{"compound": "(1 0 0)-oriented ordered Hf₀.₅Zr₀.₅O₂ surface", "space_group": "P2₁, #4", "system": "slab thickness = 5.1 Å", "method": "DFT (PBE)", "mean nearest-neighbour (NN) spacing [Å]": 2.008, "z_max − z_min of the slab's atomic positions [Å]": 4.243, "closest atom–atom distance [Å]": 1.932}
{"compound": "2H-WSe₂", "system": "neutral Li interstitial (Liᵢ), biaxially strained by +1% in the (0001) plane, supercell of 24 atoms, selenium-rich", "method": "DFT (PBE)", "remark": "doubtful: it includes the strain energy of another functional's geometry", "E_f [eV]": 0.28}
{"compound": "Sc2InN3", "space_group": "P-3m1", "system": "neutral Sc vacancy (site 1 of 2), 36-atom cell, from the pure elements", "method": "PET-OMat-S (machine-learned potential)", "E_f [eV]": 8.65}
{"compound": "Cd", "space_group": "Fm-3m", "system": "(111) surface, 12.6 Å film", "method": "DFT (PBE)", "electronic DOS in a window of about ±0.2 eV centered on the Fermi energy [states/eV per atom]": 0.356}
{"compound": "ordered Al₀.₅In₀.₅P₃O₉", "space_group": "P1, #1", "method": "PBE+D3", "conduction-band effective mass [m0]": 1.05}
{"compound": "CaYAsS", "space_group": "P4/mmm, #123", "method": "DFT (PBE)", "calculated bandgap energy [eV]": 0.00}
{"compound": "CSi₄", "space_group": "C2/m, #12", "system": "neutral Si vacancy (V_Si) (site 2 of 4), 30-atom simulation cell", "method": "DFT (r2SCAN)", "mean outward relaxation of the nearest neighbours around the defect [Å]": -0.343, "max. displacement of host atoms [Å]": 0.652}
{"compound": "zinc-blende Si₀.₅Ge₀.₅", "system": "neutral Ge vacancy (V_Ge), supercell size: 32 atoms, chemical potential limit: Ge-rich", "method": "DFT (PBE)", "remark": "doubtful: it includes the strain energy of another functional's geometry", "E_f [eV]": 3.42}